crystal & symmetry & case & functional & remark & result \\
\hline
iridium(IV) oxide (IrO2) & P4_2/mnm & +2.25% shear, axes [100] and [001] & r2SCAN & - & electronic density of states near the Fermi level (within about 0.2 eV) 0.480 states/eV per atom; strain energy per atom 1.951 meV/atom; shear stress 2.619 GPa \\
AlPd2Ga & Cmcm & - & HSE06 & - & electronic density of states near the Fermi level (within about 0.2 eV) 0.245 states/eV per atom \\
magnesium metastannate (MgSnO3) & C2/m & - & AM05 & doubtful: it includes the strain energy of another functional's geometry & enthalpy of formation -2.1 eV atom⁻¹ \\
LaLuZrGa2 & I-4m2 & 8 GPa & r²SCAN+SOC & - & calculated band gap 0.0 eV \\